Computed values

r²SCAN+rVV10 run on Y3BeGe2 (Pnma) finished: bulk modulus = 79 GPa
DFT-r2SCAN run on Ti2CS MAX phase finished: formation enthalpy = -1.43 eV/atom
r²SCAN+rVV10 run on Cu2CdSiTe4 (Pmn2_1) finished: bulk modulus = 56 GPa
DFT-r2SCAN run on La2CrO6 (C2/c) finished: maximum directional lattice thermal conductivity at 300 K from the Boltzmann transport equation with r2SCAN = 2.64 W/(m·K)
DFT-r2SCAN run on Rh2Cu (P-3m1), (01-12) surface finished: vacuum work function = 4.73 eV
strained cells' stresses (r²SCAN+rVV10) run on La3InTe6 (lanthanum indium telluride) (Cmc2_1) finished: longitudinal modulus M passed to AMSET = 63 GPa
DFT-r2SCAN run on Nb-Mo-Mn compound Nb4MoMn (P4/mmm), (1 0 2) slab, treated as non-magnetic finished: vacuum work function = 4.35 eV
optB86b-vdW run on L-Mg2NF finished: crystal density = 3.06 g/cm^3, formation energy with respect to competing phases = 1 meV/atom [experiment: density = 3.07 g/cm³ (tetragonal, X-ray density, powder X-ray diffraction)]
DFT-r2SCAN run on Ti5NbC3 (titanium niobium carbide) (C2/m), wavelength: 633, thickness: 10 finished: plasma energy (minimum over polarisation directions) = 1.76 eV, ωp,mid/ωp,max (principal values) = 0.96, reflectance R at λ = 633 nm = 57 %, plasmonic quality factor −ε1/ε2 at 633 nm = 0.14, lightness L* = 77, a* (+ red, − green) = 0.00
DFT-HSE06 run on CaO3 (calcium oxide) (Aea2) finished: atomic volume = 12.2 A^3/atom
DFT-r2SCAN run on Ca3BiO6 (R-3), (3-2-12) surface (remark: perhaps lowered by a distortion) finished: specific surface energy = 0.68 J/m2
DFT-r2SCAN run on Hf-Rh-Ga compound Hf6Rh7Ga16 (Fm-3m) finished: crystal density = 10.51 g/cm^3, formation energy with respect to competing phases = 46 meV/atom, cohesive energy = 4.85 eV/atom, total DOS at the Fermi energy = 0.47 per eV per atom